compound; space group; functional; remark; ΔE_mix vs. P2/m Li2LaBiSe4 and P2/m Li2LaBiS4 [meV atom⁻¹]
Li2LaBiSe2S2; P2/m; GGA-PBEsol; doubtful: the cell and its end members may not have kept one structure; 20.46